First-principles data

Calculations on bis(cyclopentadienyl)dimethylhafnium adsorbed on a full inhibitor layer of (dimethylamino)trimethylsilane (bound by SiMe3(NMe2) + H* → SiC3H9* + C2H7N; 2.8 per nm²) on amorphous SiO2 with 4.1 OH per nm² (1.45 nm² cell, gas at 10 Pa) with transition-state theory on r2SCAN+rVV10 (remark: not checked against measurements; one patch of a glass that a learned potential made; the slab has a lower form; with estimated vibrations) yield a log10 of the equilibrium fractional coverage by the intact molecule, ignoring reactions (250 °C) of -9.2.
Calculations on dicarbonyl(methylcyclopentadienyl)(nitrosyl)molybdenum adsorbed on a full inhibitor layer of (dimethylamino)trimethylsilane (bound by SiMe3(NMe2) + H* → SiC3H9* + C2H7N; 2.7 per nm²), less one molecule per cell, on amorphous Al2O3 with 7.2×10¹⁴ OH/cm² (1.11 nm² cell, gas at 10 Pa) with transition-state theory on rev-vdW-DF2//r2SCAN+rVV10 (remark: not checked against measurements; one patch of a glass that a learned potential made; the slab has a lower form; with estimated vibrations) yield a log10 of the equilibrium fractional coverage by the intact molecule, ignoring reactions (250 °C) of -9.5.
With transition-state theory on rev-vdW-DF2//r2SCAN+rVV10, we obtain for (benzene)(1,3-cyclohexadiene)ruthenium adsorbed on a full inhibitor layer of bis(dimethylamino)dimethylsilane (bound by SiMe2(NMe2)2 → SiC6H17N2* + ½ H2; 1.9 per nm²) on bare Ru(0001) surface (1.57 nm² cell, gas at 10 Pa) (remark: not checked against measurements; with estimated vibrations) a log10 of the equilibrium fractional coverage by the intact molecule, ignoring reactions (250 °C) of -8.6.
With transition-state theory on optB88-vdW//r2SCAN+rVV10, we obtain for MoO2Br2 adsorbed on a full inhibitor layer of (dimethylamino)trimethylsilane (bound by SiMe3(NMe2) → SiC5H14N* + ½ H2; 2.0 per nm²) on bare Mo(110) surface (1.54 nm² cell, gas at 10 Pa) (remark: not checked against measurements; the inhibitors move aside, over an unknown barrier; with estimated vibrations) a log10 of the equilibrium fractional coverage by the intact molecule, ignoring reactions (400 °C) of 0.0.
Calculations on tetrakis(dimethylamido)molybdenum adsorbed on a full inhibitor layer of aniline (bound by aniline → C6H6N* + ½ H2; 2.0 per nm²), less one molecule per cell, on bare W(110) surface (1.48 nm² cell, gas at 10 Pa) with transition-state theory on r2SCAN+rVV10 (remark: not checked against measurements; with estimated vibrations) yield a log10 of the equilibrium fractional coverage by the intact molecule, ignoring reactions (250 °C) of 0.0.
Calculations on (cyclopentadienyl)tris(dimethylamido)hafnium adsorbed on a full inhibitor layer of butanoic acid (bound by nPrCOOH + NH2* → C4H7O2* + NH3; 4.3 per nm²) on amorphous Si3N4, surface groups: 4.3 NH2/nm² + 4.3 NH/nm² (1.16 nm² cell, gas at 10 Pa) with transition-state theory on rev-vdW-DF2//r2SCAN+rVV10 (remark: not checked against measurements; one patch of a glass that a learned potential made; the slab has a lower form; with estimated vibrations) yield a log10 of the equilibrium fractional coverage by the intact molecule, ignoring reactions (250 °C) of -8.6.
Calculations on tetrakis(dimethylamido)hafnium adsorbed on TiN(111), with a full layer of NH in the places of the next N (0.93 nm² cell, gas at 10 Pa) with transition-state theory on optB88-vdW//r2SCAN+rVV10 (remark: not checked against measurements) yield a log10 of the equilibrium fractional coverage by the intact molecule, ignoring reactions (250 °C) of -5.9.
With transition-state theory on ωB97M-V//r2SCAN+rVV10, we obtain for tetrakis(ethylmethylamido)hafnium adsorbed on a full inhibitor layer of aniline (bound by aniline + OH* → C6H6N* + H2O; 4.2 per nm²), less one molecule per cell, on amorphous HfO2 with 6.7×10¹⁴ OH/cm² (1.19 nm² cell, gas at 10 Pa) (remark: not checked against measurements; crowded by its periodic images; one patch of a glass that a learned potential made; with estimated vibrations) a log10 of the equilibrium fractional coverage by the intact molecule, ignoring reactions (250 °C) of -6.2.